Relaxed structures from a DFT study of these cases:
- C on O's site with added H near the interface of amorphous HfO2 on amorphous InGaZn4O7
- C on O's site near the interface of amorphous HfO2 on amorphous InGaZn4O7

They can include metastable forms and reference structures, such as a clean host or a free molecule. Learned potentials proposed many of the starting structures, and made any amorphous part.

A periodic cell (CGa11Hf40In11O156Zn44, charge +2), relaxed in r2SCAN:
263
Lattice="11 0 0 0 11 0 0 0 26.5684" pbc="T T T"
O 4.375 8.616 0.146
O 10.941 7.106 0.543
O 2.942 6.47 0.664
In 1.515 2.478 0.846
O 6.791 8.958 0.898
O 9.726 9.491 0.859
Zn 7.354 7.097 1.107
Zn 0.182 10.763 1.054
O 6.199 5.533 1.312
Zn 5.945 1.754 1.359
Zn 2.846 8.357 1.444
O 1.292 4.441 1.464
O 5.175 10.952 1.542
O 1.853 9.945 1.588
In 8.002 10.502 1.569
Zn 4.45 6.022 1.928
O 10.911 1.54 2.034
Zn 3.345 0.031 2.182
Zn 10.184 7.932 2.151
O 7.843 1.403 2.351
O 2.676 1.845 2.471
Zn 5.563 9.128 2.492
O 5.486 3.167 2.57
O 8.969 4.093 2.613
Zn 6.993 4.31 2.623
Ga 9.352 2.328 2.758
O 8.459 7.228 2.794
O 4.26 7.797 2.855
Zn 1.543 5.145 3.19
O 3.519 5.392 3.579
O 0.18 6.487 3.632
O 7.078 9.915 3.585
Zn 1.042 1.823 3.712
In 3.816 3.182 3.707
O 10.268 9.157 3.9
In 9.147 5.65 4.058
O 4.038 10.628 4.055
Zn 5.859 0.245 4.359
O 1.799 3.5 4.429
Zn 8.255 8.627 4.407
O 10.007 1.873 4.512
O 7.179 4.845 4.543
Ga 3.631 7.042 4.544
O 2.23 8.364 4.541
Ga 0.451 7.959 4.717
Zn 10.171 10.935 4.691
O 1.303 0.281 5.094
O 5.12 2.098 5.074
Ga 2.774 10.028 5.164
Zn 6.495 3.361 5.494
O 8.312 7.152 5.707
O 5.061 7.403 5.662
O 10.127 4.944 5.835
Zn 6.554 6.207 5.808
Zn 1.132 4.662 5.871
Zn 9.637 3.045 6.101
O 8.982 10.403 6.13
O 2.481 6.076 6.189
O 6.064 10.801 6.389
O 0.182 7.941 6.538
Ga 1.249 1.329 6.641
Zn 4.713 1.247 6.745
Zn 5.441 8.953 6.731
O 7.847 2.392 6.765
Ga 7.742 0.474 6.942
O 0.521 2.969 6.912
O 5.696 4.683 6.937
O 3.292 9.456 6.889
Zn 3.915 5.337 7.305
In 9.623 6.571 7.277
O 2.91 1.11 7.423
Zn 10.274 9.559 7.351
Zn 2.112 7.662 7.46
O 0.278 0.212 7.758
O 6.498 8.234 8.338
O 5.293 1.973 8.48
In 6.685 3.554 8.466
O 8.147 5.21 8.482
Ga 2.656 10.41 8.466
Zn 0.904 3.942 8.628
O 2.838 4.162 8.681
O 10.841 5.584 8.739
O 3.71 6.95 8.661
O 9.526 8.363 8.739
O 7.733 0.203 8.757
O 1.567 8.93 8.921
Zn 3.393 2.337 9.155
Zn 4.749 8.409 9.401
Ga 0.294 0.923 9.474
Zn 5.814 0.453 9.555
In 6.754 6.417 9.629
O 4.239 10.249 9.559
O 10.964 2.668 9.8
In 7.839 9.265 9.787
O 2.087 0.681 9.857
Ga 9.535 4.998 9.877
O 5.414 4.846 10.008
In 3.451 5.602 10.217
In 0.032 8.855 10.319
O 10.126 10.871 10.375
Zn 8.197 1.232 10.509
O 7.259 2.949 10.478
O 6.009 7.955 10.87
O 3.986 2.149 11.042
O 8.312 6.047 11.026
O 1.327 6.511 10.952
O 6.915 10.805 11.094
Zn 5.531 3.316 11.391
O 2.038 4.527 11.51
O 9.159 8.734 11.482
In 3.318 10.935 11.494
Zn 10.54 2.689 11.712
Zn 8.444 4.099 11.713
C 1.168 5.474 11.697
O 1.551 9.653 11.868
O 3.782 6.671 12.224
Zn 9.485 10.568 12.234
O 9 1.505 12.346
Zn 2.611 2.546 12.34
Zn 2.298 7.982 12.341
Zn 8.361 7.312 12.559
Ga 5.194 7.899 12.604
O 4.638 9.685 12.587
O 0.847 1.897 12.901
Zn 6.342 10.74 12.945
O 5.144 4.031 13.175
Zn 0.178 5.654 13.368
O 3.539 0.907 13.451
O 6.599 7.041 13.454
O 8.164 4.05 13.586
Zn 3.631 5.192 13.736
Zn 1.023 10.909 13.745
O 6.43 1.606 13.761
O 1.369 7.252 13.834
Ga 8.19 2.216 13.927
Zn 6.52 5.102 13.944
O 10.194 10.002 13.901
O 9.581 6.647 13.976
O 2.839 3.331 14.163
O 7.149 9.586 14.275
Zn 10.734 8.219 14.468
Hf 4.699 2.255 14.644
Zn 4.028 10.249 14.629
O 10.8 4.274 14.713
O 4.485 8.188 14.717
Hf 1.068 2.738 14.937
O 2.13 9.722 14.915
O 9.274 1.515 15.228
Hf 8.706 10.325 15.391
Hf 9.186 5.246 15.525
O 3.024 5.765 15.471
Hf 2.543 7.73 15.527
O 0.988 0.9 15.561
O 7.21 5.883 15.639
Hf 6.475 7.856 15.565
O 4.685 0.704 15.984
O 4.957 3.746 16.019
O 8.448 8.338 16.128
O 0.624 7.859 16.243
O 8.101 3.72 16.254
O 7.445 0.469 16.494
O 10.261 9.977 16.584
O 1.786 3.33 16.734
Hf 1.298 10.346 16.91
O 5.327 6.609 17.019
O 5.824 9.142 17
Hf 3.302 4.655 17.171
O 9.755 6.046 17.241
O 2.872 8.868 17.237
Hf 8.637 2.023 17.296
Hf 6.516 4.715 17.413
Hf 10.093 8.066 17.545
Hf 5.781 0.116 17.656
O 1.935 0.784 18.071
O 10.164 3.522 18.066
Hf 4.442 7.958 18.226
O 10.146 1.029 18.266
O 2.926 6.3 18.308
O 7.181 2.924 18.379
Hf 0.849 2.362 18.505
O 4.819 4.293 18.505
O 7.585 5.798 18.748
O 0.281 9.48 18.676
O 7.517 0.41 18.931
O 8.686 8.722 18.918
O 4.742 9.906 18.991
O 5.043 1.511 19.203
O 2.266 3.864 19.151
Hf 9.452 5.094 19.232
O 0.289 6.965 19.35
Hf 9.348 10.636 19.589
O 5.6 7.45 19.849
Hf 4.133 3.25 20.104
Hf 1.792 5.723 20.096
Hf 7.615 7.747 20.325
Hf 7.163 2.015 20.355
O 8.592 3.659 20.43
Hf 1.039 8.801 20.401
O 0.6 2.029 20.501
O 2.362 10.355 20.546
O 2.731 7.598 20.639
Hf 4.319 10.997 20.568
O 10.903 4.709 20.716
O 8.958 1.156 20.849
O 8.938 6.44 20.918
O 5.841 3.444 21.11
O 10.845 10.375 21.075
O 3.297 1.702 21.191
O 3.502 4.989 21.19
O 8.311 9.554 21.286
O 6.137 0.529 21.421
Hf 9.999 2.759 21.585
Hf 4.65 7.416 21.694
Hf 1.549 0.744 21.843
O 4.664 9.477 21.915
O 10.912 8.008 22.072
O 6.672 8.02 22.18
O 1.36 5.955 22.311
Hf 10.166 5.928 22.479
O 5.701 5.908 22.641
O 7.782 2.533 22.673
Hf 6.545 10.069 22.744
O 10.803 1.175 22.95
O 1.665 3.247 22.943
Hf 9.847 9.886 22.863
Hf 6.495 4.093 22.976
O 1.621 9.729 22.985
Hf 2.891 4.672 23.143
O 10.249 3.969 23.204
O 8.23 5.509 23.421
O 3.529 7.297 23.374
Hf 1.501 7.722 23.467
O 4.578 3.496 23.626
O 8.246 10.899 23.583
O 2.358 0.997 23.77
O 8.801 8.28 23.788
Hf 7.074 7.09 24.108
O 5.692 0.593 24.23
Hf 0.493 2.481 24.506
O 10.92 6.725 24.465
O 6.017 8.898 24.52
Hf 7.72 1.534 24.657
O 10.766 9.674 24.727
Hf 4.037 1.89 24.844
Zn 9.099 4.173 24.908
O 2.421 5.685 24.859
O 7.154 3.602 24.971
Hf 1.825 10.439 24.978
O 9.508 2.104 25.115
O 5.568 6.122 25.262
O 2.12 8.427 25.29
Hf 3.879 7.167 25.474
O 2.363 2.928 25.565
Hf 9.832 8.095 25.635
O 10.939 4.122 25.731
O 3.634 0.036 25.784
O 8.18 6.981 25.906
O 0.805 0.875 26.048
Hf 5.526 10.185 26.074
Zn 5.876 4.405 26.263
O 7.226 0.445 26.352
O 5.074 2.613 26.371
Hf 1.073 5.622 26.412

A periodic cell (CGa11Hf40In11O156Zn44, charge +2), relaxed in r2SCAN:
263
Lattice="11 0 0 0 11 0 0 0 26.5684" pbc="T T T"
O 4.382 8.62 0.158
O 10.949 7.116 0.554
O 2.949 6.472 0.666
In 1.479 2.504 0.846
O 6.782 8.967 0.909
O 9.715 9.497 0.864
Zn 7.345 7.107 1.114
Zn 0.159 10.777 1.051
O 6.182 5.549 1.31
Zn 5.927 1.784 1.408
O 1.29 4.463 1.478
Zn 2.847 8.361 1.454
O 1.859 9.963 1.502
O 5.179 10.975 1.538
In 7.994 10.509 1.587
O 10.874 1.557 2.03
Zn 4.435 6.016 1.957
Zn 3.333 0.051 2.147
Zn 10.168 7.935 2.163
O 7.814 1.426 2.348
O 2.643 1.856 2.468
Zn 5.545 9.132 2.498
O 5.44 3.22 2.582
O 8.937 4.116 2.64
Zn 6.964 4.351 2.646
Ga 9.321 2.352 2.769
O 8.436 7.251 2.788
O 4.244 7.798 2.871
Zn 1.497 5.164 3.213
O 3.473 5.409 3.602
O 0.14 6.499 3.642
O 7.056 9.935 3.581
Zn 1.009 1.832 3.704
In 3.76 3.205 3.712
O 10.261 9.173 3.89
O 4.009 10.6 4.008
In 9.089 5.692 4.086
Zn 5.816 0.246 4.346
Zn 8.225 8.665 4.439
O 9.984 1.881 4.521
O 1.748 3.506 4.453
O 7.138 4.868 4.574
Ga 3.618 7.055 4.571
O 2.201 8.369 4.554
Ga 0.418 7.964 4.733
Zn 10.145 10.941 4.686
O 5.056 2.066 5.029
O 1.279 0.291 5.092
Ga 2.757 10.038 5.151
Zn 6.409 3.355 5.414
O 8.278 7.179 5.687
O 5.04 7.38 5.706
O 10.073 4.954 5.843
Zn 1.064 4.695 5.889
Zn 6.543 6.167 5.962
Zn 9.589 3.07 6.093
O 8.918 10.381 6.087
O 2.394 6.112 6.21
O 6.033 10.837 6.376
O 0.106 7.944 6.542
Ga 1.191 1.368 6.613
Zn 4.685 1.283 6.736
O 7.795 2.413 6.721
Zn 5.401 8.982 6.708
O 5.471 4.574 6.842
Ga 7.719 0.496 6.903
O 3.33 9.504 6.864
O 0.49 3.013 6.954
Zn 3.787 5.341 7.313
In 9.52 6.559 7.31
Zn 10.243 9.576 7.333
O 2.859 1.141 7.39
Zn 1.983 7.674 7.502
O 0.051 0.372 7.691
O 7.808 5.441 8.109
O 6.416 8.321 8.344
In 6.649 3.628 8.354
Ga 2.684 10.465 8.424
O 5.257 2.019 8.471
O 7.722 0.253 8.727
Zn 0.768 3.924 8.687
O 10.86 5.635 8.667
O 3.54 6.955 8.738
O 9.451 8.42 8.738
O 2.749 4.176 8.77
O 1.438 9.135 8.768
Zn 3.346 2.352 9.153
Ga 0.249 0.984 9.402
Zn 4.707 8.363 9.39
Zn 5.766 0.512 9.542
In 6.901 6.429 9.649
O 4.212 10.243 9.56
In 7.745 9.326 9.73
O 2.047 0.777 9.818
O 10.762 2.691 9.914
O 5.473 4.865 10.026
In 3.481 5.547 10.26
In 10.977 8.988 10.286
Zn 8.226 1.248 10.434
O 7.358 3.005 10.363
Ga 10.546 5.792 10.459
O 10.146 10.966 10.455
O 5.961 7.829 10.858
O 4.047 2.122 11.015
O 8.69 5.958 10.964
O 0.627 7.195 11.031
O 6.859 10.895 11.067
Zn 5.569 3.305 11.339
Zn 8.298 4.166 11.544
O 1.908 4.372 11.451
O 8.932 8.801 11.454
In 3.346 10.897 11.482
Zn 10.679 2.201 11.757
C 0.765 4.822 11.791
O 1.616 9.755 11.938
O 3.665 6.591 12.171
Zn 2.056 7.884 12.215
O 8.973 1.502 12.339
Zn 9.319 10.516 12.274
Zn 2.753 2.48 12.397
Zn 8.415 7.314 12.572
Ga 5.14 7.821 12.608
O 4.684 9.632 12.56
Zn 6.349 10.726 12.935
O 0.998 1.777 12.979
O 5.191 4.011 13.146
O 3.7 0.893 13.432
O 8.275 4.058 13.443
O 6.629 6.989 13.39
Zn 0.387 5.555 13.564
Zn 3.646 5.141 13.741
Zn 1.065 10.786 13.72
O 6.508 1.608 13.798
Ga 8.246 2.257 13.941
Zn 6.588 5.061 13.913
O 1.41 7.204 13.876
O 10.202 9.946 13.874
O 9.648 6.591 13.96
O 2.888 3.292 14.186
O 7.173 9.573 14.27
Zn 10.752 8.17 14.484
Zn 4.076 10.214 14.592
Hf 4.778 2.221 14.673
O 4.532 8.101 14.655
O 10.822 4.197 14.894
O 2.204 9.686 14.936
Hf 1.119 2.677 14.989
O 9.333 1.482 15.199
Hf 8.743 10.292 15.394
Hf 9.223 5.266 15.536
O 3.038 5.719 15.475
Hf 2.595 7.698 15.535
Hf 6.504 7.826 15.548
O 1.028 0.837 15.577
O 7.226 5.851 15.611
O 4.74 0.671 15.992
O 4.998 3.738 16.02
O 8.49 8.293 16.103
O 8.124 3.68 16.162
O 0.671 7.834 16.255
O 7.512 0.437 16.516
O 10.303 9.941 16.579
O 1.865 3.258 16.764
Hf 1.345 10.311 16.926
O 5.346 6.582 17.004
O 5.855 9.107 16.982
Hf 3.336 4.63 17.189
O 2.92 8.831 17.247
Hf 8.702 2.02 17.253
O 9.788 6.034 17.258
Hf 6.539 4.663 17.386
Hf 10.14 8.046 17.562
Hf 5.831 0.082 17.671
O 1.959 0.75 18.101
O 10.196 3.5 18.052
Hf 4.484 7.923 18.235
O 10.167 1.005 18.267
O 7.216 2.865 18.325
O 2.963 6.275 18.32
Hf 0.874 2.33 18.531
O 4.854 4.257 18.508
O 7.607 5.727 18.711
O 0.313 9.464 18.686
O 8.716 8.695 18.914
O 7.517 0.338 18.967
O 4.779 9.879 18.992
O 5.076 1.491 19.206
O 2.286 3.849 19.168
Hf 9.467 5.066 19.232
O 0.325 6.959 19.355
Hf 9.369 10.614 19.596
O 5.646 7.43 19.859
Hf 4.156 3.234 20.12
Hf 1.815 5.706 20.11
Hf 7.18 1.983 20.336
O 8.61 3.621 20.399
Hf 7.648 7.759 20.354
Hf 1.066 8.786 20.415
O 0.609 2.014 20.518
O 2.762 7.584 20.642
O 2.387 10.337 20.56
Hf 4.341 10.978 20.566
O 10.916 4.697 20.724
O 8.971 1.132 20.85
O 8.951 6.418 20.911
O 5.872 3.421 21.108
O 10.869 10.362 21.083
O 3.317 1.683 21.192
O 3.532 4.977 21.196
O 8.345 9.536 21.29
O 6.15 0.524 21.435
Hf 9.994 2.74 21.603
Hf 4.675 7.404 21.701
Hf 1.569 0.727 21.857
O 4.684 9.467 21.917
O 10.931 7.994 22.08
O 6.691 8.022 22.198
O 1.385 5.946 22.313
Hf 10.188 5.918 22.481
O 5.732 5.896 22.638
O 7.835 2.54 22.671
Hf 6.551 10.073 22.771
Hf 9.871 9.881 22.878
O 10.819 1.167 22.955
O 1.702 3.246 22.951
Hf 6.524 4.081 22.976
O 1.63 9.721 23.003
O 10.279 3.963 23.21
Hf 2.923 4.671 23.155
O 8.259 5.508 23.425
O 3.553 7.288 23.378
Hf 1.522 7.711 23.48
O 4.606 3.487 23.629
O 8.266 10.902 23.576
O 2.361 0.992 23.787
O 8.818 8.283 23.799
Hf 7.093 7.084 24.117
O 5.713 0.585 24.233
Hf 0.523 2.477 24.506
O 10.936 6.722 24.477
O 6.026 8.89 24.533
Hf 7.744 1.527 24.674
O 10.778 9.678 24.747
Hf 4.052 1.891 24.859
Zn 9.127 4.164 24.913
O 2.435 5.689 24.862
O 7.176 3.598 24.97
Hf 1.839 10.434 25.01
O 9.532 2.104 25.117
O 5.582 6.115 25.258
O 2.137 8.417 25.297
Hf 3.899 7.169 25.486
O 2.39 2.926 25.579
O 10.971 4.112 25.744
Hf 9.839 8.1 25.651
O 3.654 0.038 25.786
O 8.186 6.986 25.916
O 0.812 0.886 26.052
Hf 5.545 10.186 26.087
O 7.263 0.418 26.34
Zn 5.896 4.406 26.266
O 5.11 2.605 26.375
Hf 1.085 5.638 26.419

A periodic cell (CGa11Hf40In11O156Zn44, charge +2), relaxed in r2SCAN:
263
Lattice="11 0 0 0 11 0 0 0 26.5684" pbc="T T T"
O 4.381 8.607 0.136
O 10.937 7.111 0.551
O 2.94 6.466 0.659
In 1.473 2.514 0.836
O 6.765 8.969 0.925
O 9.707 9.493 0.877
Zn 7.332 7.112 1.123
Zn 0.139 10.79 1.052
O 6.171 5.549 1.307
Zn 5.907 1.794 1.424
Zn 2.85 8.366 1.442
O 1.863 9.974 1.424
O 1.28 4.47 1.467
O 5.17 10.982 1.522
In 7.985 10.512 1.591
O 10.86 1.571 2.022
Zn 4.426 6.02 1.962
Zn 3.32 0.061 2.13
Zn 10.158 7.93 2.172
O 7.801 1.444 2.315
O 2.627 1.862 2.464
Zn 5.533 9.152 2.518
O 5.418 3.235 2.588
O 8.914 4.135 2.66
Zn 6.942 4.367 2.669
Ga 9.304 2.369 2.761
O 8.419 7.264 2.795
O 4.231 7.81 2.864
Zn 1.479 5.187 3.201
O 3.457 5.429 3.605
O 0.123 6.521 3.641
O 7.045 9.961 3.588
Zn 0.989 1.851 3.708
In 3.735 3.22 3.717
O 10.254 9.191 3.893
O 3.996 10.602 3.988
In 9.062 5.715 4.11
Zn 5.793 0.263 4.362
O 1.723 3.535 4.429
Zn 8.212 8.687 4.449
O 9.963 1.897 4.509
O 7.107 4.894 4.596
Ga 3.616 7.072 4.579
O 2.195 8.383 4.565
Ga 0.409 7.981 4.742
Zn 10.138 10.96 4.684
O 5.024 2.081 5.038
O 1.272 0.314 5.104
Ga 2.751 10.059 5.154
Zn 6.371 3.377 5.427
O 8.267 7.204 5.695
O 5.039 7.405 5.708
Zn 1.05 4.712 5.882
O 10.056 4.984 5.86
Zn 6.531 6.18 6.018
Zn 9.569 3.091 6.081
O 8.914 10.419 6.091
O 2.38 6.12 6.231
O 6.025 10.87 6.379
O 0.096 7.967 6.548
Ga 1.171 1.373 6.644
O 7.773 2.448 6.72
Zn 5.396 9.009 6.717
Zn 4.672 1.308 6.759
Ga 7.71 0.532 6.904
O 0.469 3.028 6.915
O 5.417 4.571 6.857
O 3.343 9.547 6.864
In 9.499 6.593 7.334
Zn 10.242 9.615 7.332
O 2.847 1.173 7.413
Zn 3.748 5.344 7.37
Zn 1.968 7.679 7.511
O 0.068 0.381 7.745
O 7.733 5.494 8.082
In 6.619 3.655 8.368
O 6.402 8.355 8.354
Ga 2.68 10.489 8.436
O 5.232 2.045 8.5
O 7.71 0.3 8.727
Zn 0.649 3.929 8.663
O 10.79 5.66 8.724
O 9.432 8.444 8.716
O 2.648 4.179 8.841
O 3.513 6.95 8.77
O 1.458 9.14 8.765
Zn 3.31 2.368 9.173
Zn 4.687 8.37 9.379
Ga 0.243 1.009 9.481
Zn 5.781 0.539 9.556
O 4.221 10.264 9.565
In 6.874 6.435 9.682
In 7.747 9.366 9.725
O 2.044 0.781 9.848
O 10.681 2.69 9.876
O 5.407 4.895 10.039
In 10.963 8.993 10.244
In 3.376 5.551 10.31
Zn 8.283 1.314 10.419
O 7.341 3.051 10.38
O 10.106 10.928 10.414
Ga 10.55 5.848 10.541
O 5.949 7.862 10.86
O 4.006 2.148 11.044
O 8.667 5.967 10.988
O 0.638 7.236 11.004
O 6.895 10.953 11.077
Zn 5.542 3.324 11.317
O 8.905 8.829 11.45
In 3.365 10.921 11.486
Zn 8.318 4.174 11.589
C 0.465 4.364 11.576
O 1.744 4.381 11.627
O 1.67 9.745 11.943
Zn 10.621 2.612 11.978
O 3.679 6.594 12.209
Zn 2.051 7.853 12.174
Zn 9.364 10.583 12.235
O 9.018 1.576 12.337
Zn 2.661 2.481 12.388
Zn 8.386 7.364 12.574
Ga 5.139 7.853 12.587
O 4.722 9.674 12.581
Zn 6.414 10.725 12.936
O 0.976 1.659 13.033
O 5.182 3.994 13.152
O 6.583 7.006 13.411
O 3.703 0.919 13.458
O 8.245 4.084 13.503
Zn 3.644 5.132 13.703
Zn 1.065 10.746 13.663
O 6.515 1.6 13.815
O 10.209 9.957 13.826
Zn 6.537 5.087 13.912
O 1.478 7.316 13.889
Ga 8.242 2.252 13.951
O 9.5 6.706 14.028
O 2.862 3.304 14.182
O 7.238 9.567 14.284
Zn 10.762 8.145 14.362
Zn 4.105 10.292 14.587
Hf 4.778 2.246 14.657
O 4.551 8.186 14.672
O 10.874 4.256 14.869
Hf 1.089 2.638 14.956
O 2.183 9.786 15.012
Zn 1 5.751 15.069
O 9.372 1.49 15.192
Hf 9.147 5.258 15.397
O 2.968 5.754 15.44
Hf 8.81 10.227 15.41
Hf 2.697 7.866 15.519
O 7.168 5.847 15.64
Hf 6.526 7.839 15.563
O 0.992 0.919 15.764
O 4.78 0.699 16.004
O 4.972 3.775 16.012
O 8.091 3.64 16.127
O 0.73 7.359 16.23
O 8.445 8.32 16.206
O 10.515 9.667 16.39
O 7.587 0.371 16.539
O 1.839 3.366 16.737
O 5.239 6.576 16.973
O 5.829 9.092 16.997
Hf 1.385 10.4 17.035
Hf 8.742 2.011 17.222
Hf 3.363 4.665 17.217
O 9.7 5.947 17.198
O 2.866 8.852 17.292
Hf 6.549 4.616 17.379
Hf 10.211 7.935 17.531
Hf 5.86 0.066 17.677
O 10.161 3.432 18.082
O 2.074 0.81 18.206
O 10.224 0.876 18.151
O 7.227 2.817 18.303
Hf 4.47 7.909 18.262
O 2.971 6.28 18.375
Hf 0.901 2.351 18.503
O 4.866 4.232 18.513
O 7.571 5.709 18.716
O 0.347 9.425 18.654
O 8.801 8.631 18.915
O 7.509 0.277 18.99
O 4.76 9.882 18.984
O 5.1 1.48 19.221
O 2.297 3.846 19.158
Hf 9.442 5.057 19.219
O 0.299 6.905 19.306
Hf 9.374 10.584 19.578
O 5.643 7.426 19.855
Hf 4.16 3.209 20.124
Hf 1.797 5.68 20.133
Hf 7.179 1.962 20.33
Hf 7.661 7.748 20.338
O 8.59 3.628 20.4
Hf 1.065 8.774 20.412
O 0.608 2.005 20.483
O 2.387 10.31 20.585
Hf 4.343 10.966 20.571
O 10.908 4.677 20.708
O 2.736 7.563 20.678
O 8.995 1.142 20.785
O 8.942 6.396 20.91
O 5.872 3.405 21.105
O 10.865 10.345 21.064
O 3.319 1.666 21.195
O 3.521 4.947 21.206
O 8.346 9.523 21.273
O 6.154 0.509 21.437
Hf 10 2.744 21.577
Hf 4.684 7.383 21.708
Hf 1.56 0.727 21.852
O 4.692 9.447 21.911
O 10.937 7.963 22.055
O 6.7 8 22.19
O 1.375 5.908 22.319
Hf 10.171 5.91 22.495
O 5.736 5.877 22.635
O 7.836 2.518 22.654
Hf 6.566 10.05 22.76
O 10.806 1.16 22.931
O 1.684 3.196 22.914
Hf 9.895 9.858 22.88
Hf 6.525 4.059 22.973
O 1.565 9.709 23.015
O 10.275 3.953 23.199
Hf 2.903 4.621 23.158
O 8.258 5.489 23.437
O 3.563 7.292 23.381
Hf 1.532 7.687 23.467
O 4.602 3.463 23.617
O 8.28 10.884 23.555
O 2.352 0.962 23.787
O 8.839 8.253 23.778
Hf 7.095 7.074 24.118
O 5.72 0.575 24.226
Hf 0.513 2.455 24.497
O 10.937 6.718 24.473
O 6.05 8.884 24.525
Hf 7.745 1.5 24.662
O 2.43 5.676 24.846
O 10.749 9.697 24.775
Hf 4.053 1.869 24.857
Zn 9.124 4.138 24.91
O 7.17 3.571 24.963
Hf 1.827 10.417 25.03
O 9.531 2.09 25.109
O 5.583 6.1 25.251
O 2.122 8.395 25.288
Hf 3.896 7.148 25.483
O 2.387 2.923 25.552
O 10.972 4.102 25.731
Hf 9.836 8.1 25.658
O 3.656 0.024 25.775
O 8.173 7.003 25.92
O 0.808 0.893 26.051
Hf 5.55 10.175 26.084
O 7.28 0.386 26.319
Zn 5.897 4.393 26.268
O 5.101 2.595 26.374
Hf 1.077 5.64 26.406
